DFT results

Compound & Space group & System & Theory & Remark & Result \\
\hline
dissociative electron attachment to gas-phase PO$_{2}$H yielding O⁻ and P(O)H & - & - & r²SCAN-D4//ωB97X-D3(BJ) & not checked against measurements & thermochemical onset at 0 K 4.51 eV \\
Ru & P6$_{3}$/mmc, #194 & substitutional S atom ($\mathrm{S_{Ru}}$) & r²SCAN & - & defect relaxation volume (216-site supercell) 1.5 Å³; minimum interatomic distance between the defect atom and Ru 2.35 angstrom; Δr(S), displacement of the defect atom from the site centre 0.49 angstrom; Bader charge on the S point-defect atom -0.56 e \\
fluorine interstitial solute in the (114)[1$\bar{1}$0] symmetric tilt grain boundary of WSi$_{2}$ with the C11b structure & - & one solute atom per 0.82 nm² & RPBE & not checked against measurements & Rice-Wang ΔW$_{sep}$ per solute, most favorable free-surface site on either side of the fracture (< 0 embrittling) -3.47 eV \\
self-diffusion along the Σ9 (114)[1$\bar{1}$0] symmetric tilt GB in fcc Cu & - & - & GGA-PBEsol & the same calculation in r2SCAN missed its lab check & Cu vacancy migration energy along [1$\bar{1}$0] 0.28 eV; Cu vacancy migration energy along [22$\bar{1}$] 0.61 eV; self-interstitial migration barrier along [1$\bar{1}$0] (Cu) 0.37 eV; self-interstitial migration barrier along [22$\bar{1}$] (Cu) 0.49 eV \\
polar orthorhombic Hf$_{0.5}$Zr$_{0.5}$O$_{2}$ (space group 29) with cation-site Ca at 3.12% and compensating O vacancies on 1.56% of the O sublattice & - & (111) film at -2% biaxial strain, one quasi-random Zr16Hf15CaO63 cell, single domain, axis 1 the long one and 3 along the polarization as counted from fluorite & r²SCAN & not checked against measurements & elastic constant C$_{44}$ 88 GPa; elastic constant C$_{55}$ 86 GPa; elastic constant C$_{66}$ 123 GPa \\
LaRh$_{3}$ & R$\bar{3}$m, #166 & r2SCAN structure & r²SCAN & - & (ρ₀λ)_a, constant mean free path 11.3 ×10⁻¹⁶ Ω m²; ρ₀λ product along c (constant mean free path approximation) 13.7 ×10⁻¹⁶ Ω m²; resistivity × mean free path (constant MFP, based on direction-averaged conductivity) 12.0 ×10⁻¹⁶ Ω m² \\
process MoH$_{2}$Cl$_{3}$(g) + e⁻ → MoH$_{2}$Cl$_{2}$(g) + Cl⁺(g) + 2e⁻ & - & - & PBE0-D3(BJ)//ωB97X-D3(BJ) & not checked against measurements & thermochemical onset at 0 K 16.28 eV \\
gaseous B(SH) & - & name: (sulfanyl)boron & ωB97M-V//ωB97X-D3(BJ) & - & change in cation energy upon geometry optimization from the neutral structure -0.15 eV; ΔE$_{relax}$ (anion, neutral geometry → anion geometry) -0.26 eV \\
bare Pnma-NiSi(010) (shortest cell edge along b) & - & Cl atom (bonded to Mo, and to Ni of the surface) of intact adsorbed MoCl5, coverage 0.89 per nm² & r²SCAN ΔSCF on r²SCAN+rVV10 geometries & not checked against measurements; the thin slab distorts; the surface is metastable, as it has a lower form; partly dissociated, with a bond stretched by over 18%; at best metastable, as a reacted form is lower & chemical shift of the chlorine 2p3/2 binding energy relative to chlorine bonded to hydrogen in HCl vapour, corrected by adding the work function of the adsorbate-free surface -4.31 eV; initial-state contribution to the Cl 2p3/2 core-level shift relative to Cl bonded to H in gas-phase HCl, with the work function of the adsorbate-free surface added -0.22 eV; final-state component ΔE$_{final}$ of the Cl 2p3/2 shift from Cl bonded to H in HCl gas, after addition of the work function of the surface without adsorbate -4.09 eV \\
process GeF(OH)$_{2}$(g) + e⁻ → Ge(OH)$_{2}$(g) + F⁺(g) + 2e⁻ & - & - & B2GP-PLYP-D3(BJ)//ωB97X-D3(BJ) & not checked against measurements & thermochemical onset at 0 K 20.47 eV \\
two-atom system of uncharged F and Lu in free space & - & lowest electronic state found, head-on collision, by centre-of-mass energy & scalar-relativistic r²SCAN & not checked against measurements & distance of closest approach at 1000 eV 0.488 angstrom; distance of closest approach at 3000 eV 0.3341 angstrom \\
α-AlF$_{3}$(11$\bar{2}$0) & - & ligand transfer F* + Sn(acac)2 → acac* + SnF(acac), which hands acac to a top Al atom (originally bonded to 5 F), 1.39 nm² cell & r²SCAN+rVV10 & - & ZPE contribution to the adsorption energy of the unreacted adsorbed state 0.02 eV; zero-point energy correction to the reaction energy, from separated reactants to separated products 0.01 eV \\